Q: What does r²SCAN+rVV10 give for Hf substituting for Sn in 4H-SnS2 in P63mc (1 in 8)?
A: The unit cell dimension a is 3.661 Å, the lattice constant c is 11.95 Å, the mean distance between the dopant and its 6 nearest neighbours is 2.565 Å and the volume change per atom is 0.040 %.

Q: What does r2SCAN give for Si substituting for Ge in Sc2CoAl4Ge2 in I4/mmm (1 in 8)?
A: The unit cell dimension a is 4.009 Å, the lattice constant c is 18.76 Å, the mean distance between the dopant and its 9 nearest neighbours is 2.772 Å and the volume change per atom is -0.271 %.

Q: What does r2SCAN give for a P atom occupying an O lattice site (site 3 of 8) in monoclinic NbTi3O8 in Cm (substituted fraction x = 1/24)?
A: The unit cell dimension a is 10.62 Å, the b-axis lattice constant is 3.801 Å, the lattice constant c is 7.859 Å, the mean distance between the dopant and its 3 nearest neighbours is 2.287 Å and the volume change per atom is 3.628 %.

Task: estimate the r2SCAN result for a Ni atom occupying a Rh lattice site in rhombohedral Ca2Rh3As in R-3m (substituted fraction x = 1/12).
Answer: unit cell dimension a 5.505 Å, lattice constant c 11.94 Å, mean distance between the dopant and its 12 nearest neighbours 2.857 Å and volume change per atom -0.851 %